Formula & Space group & Method & Elastic shear modulus [GPa] & Elastic modulus [GPa] \\
\hline
Mn4NiSi5 & P212121 & DFT-r2SCAN & 99 & 250 \\